crystal & case & theory & remark & result \\
\hline
amorphous form of InGaZnO$_{4}$ & O atom (bonded to 2 Ga and 1 Zn; 3.56 Å from the defect) at an O vacancy holding one H (charge +1; as H on metal; the missing O was bonded to 2 Ga and 1 Zn; nearest metals Zn at 2.2 Å, Ga at 2.2 Å, Ga at 2.4 Å, Zn at 2.8 Å and Ga at 3.2 Å) & r²SCAN & such values missed their lab check; a learned potential made the glass & ¹⁷O NMR quadrupolar coupling parameter C_Q 4.92 MHz; asymmetry parameter η of the electric field gradient tensor 0.48 \\
amorphous In-Ga-Zn oxide (In:Ga:Zn = 1:1:2) & O atom (bonded to 2 In, 1 Ga and 1 Zn; 2.93 Å from the defect) at an O vacancy holding one H (charge -1; as H on metal; the missing O was bonded to 1 In, 1 Ga and 2 Zn; nearest metals Zn at 2.1 Å, In at 2.3 Å, Zn at 2.3 Å, Ga at 2.5 Å and Ga at 3.4 Å) & r²SCAN & such values missed their lab check; a learned potential made the glass; metals trap two of the electrons, and in HSE06 such forms are almost never as stable as charge +1; includes a lasting rearrangement of the glass & ¹⁷O NMR quadrupolar coupling parameter C_Q -3.87 MHz; asymmetry parameter η of the electric field gradient tensor 0.36 \\
amorphous indium gallium zinc oxide with an atomic ratio of In:Ga:Zn = 1:3:2 & O atom (bonded to 2 In, 1 Ga and 1 Zn; 3.58 Å from the defect) at interstitial H (charge -1; as a hydroxyl; nearest metals Zn at 2.6 Å, Ga at 2.6 Å, Ga at 2.7 Å, In at 3.3 Å and In at 3.3 Å) & LAK on r2SCAN geometries & such values missed their lab check; a learned potential made the glass; metals trap two of the electrons, and in HSE06 such forms are almost never as stable as charge +1 & ¹⁷O NMR quadrupolar coupling parameter C_Q 2.04 MHz \\
amorphous indium gallium zinc oxide with an atomic ratio of In:Ga:Zn = 3:2:1 & O atom (bonded to 3 In and 1 Ga; 3.84 Å from the defect) at interstitial H (charge +1; as a hydroxyl; nearest metals Ga at 2.4 Å, In at 2.6 Å, In at 2.9 Å, In at 2.9 Å and In at 3.1 Å) & r²SCAN & such values missed their lab check; a learned potential made the glass; includes a lasting rearrangement of the glass & ¹⁷O NMR quadrupolar coupling parameter C_Q 3.38 MHz; asymmetry parameter η of the electric field gradient tensor 0.23 \\